First-principles data

Within r2SCAN meta-GGA, VRh3Ga2 (space group P4/mmm) is found to have an average volume per atom of 13.5 Å^3/atom.

Within DFT-LDA, SrHfO3 (space group R-3c) is found to have an average volume per atom of 13.2 Å^3/atom.